DFT results

In2TlAl2Sb5 in Imm2, at 1.5 GPa
functional: PET-OMat-S (machine-learned potential)
frequency of the lowest Γ-point optical mode (negative values denote imaginary frequencies): 21.34 cm⁻¹

Hg2Mg3S4Se in R3m
functional: PET-OMat-S (machine-learned potential)
frequency of the lowest Γ-point optical mode (negative values denote imaginary frequencies): 23.76 cm⁻¹

Ga2AlP2As in No. 119, at 1 GPa
functional: DFT-PBEsol
frequency of the lowest Γ-point optical mode (negative values denote imaginary frequencies): 82.65 cm⁻¹
average lattice thermal conductivity at 300 K: 28.92 W/(m K)
κ_lat ⊥ c at 300 K: 31.71 W/(m K)
Tr(κL)/3 at 300 K with zero isotopic mass variance: 29.38 W/(m K)

NiCoO2 in No. 166, +2.4% biaxial strain in the (0001) plane
functional: rigid-ion Morse (force field)
frequency of the lowest Γ-point optical mode (negative values denote imaginary frequencies): -154.7 cm⁻¹

CdS in No. 160
functional: DFT-PBEsol
frequency of the lowest Γ-point optical mode (negative values denote imaginary frequencies): 29.65 cm⁻¹

L12 TiIr3 in Pm-3m, -2% biaxial strain in the (111) plane
functional: DFT-r2SCAN
frequency of the lowest Γ-point optical mode (negative values denote imaginary frequencies): 132.5 cm⁻¹

Hf2Al in No. 140
functional: DFT-PBEsol
frequency of the lowest Γ-point optical mode (negative values denote imaginary frequencies): 74.12 cm⁻¹

2H-YCuO2 in No. 194, +1% biaxial strain in the (0001) plane, other dimensions held
functional: DFT-r2SCAN
frequency of the lowest Γ-point optical mode (negative values denote imaginary frequencies): 41.19 cm⁻¹
average high-frequency dielectric constant: 4.602
directionally averaged long-wavelength refractive index: 2.145
extraordinary minus ordinary refractive index: -0.153

FeGe2 in No. 140, +0.8% biaxial strain in the (110) plane
functional: SevenNet-0 (machine-learned potential)
frequency of the lowest Γ-point optical mode (negative values denote imaginary frequencies): -59.09 cm⁻¹

AgGaSeTe in Cc
functional: MACE-MPA-0 (machine-learned potential)
frequency of the lowest Γ-point optical mode (negative values denote imaginary frequencies): 30.13 cm⁻¹

Sc3Ru2Al in No. 123
functional: DFT-HSE06
frequency of the lowest Γ-point optical mode (negative values denote imaginary frequencies): 116.4 cm⁻¹

CsYZnSe3 in No. 63
functional: DFT-PBEsol
frequency of the lowest Γ-point optical mode (negative values denote imaginary frequencies): 32.98 cm⁻¹
average lattice thermal conductivity at 300 K: 1.201 W/(m K)
Tr(κL)/3 at 300 K with zero isotopic mass variance: 1.212 W/(m K)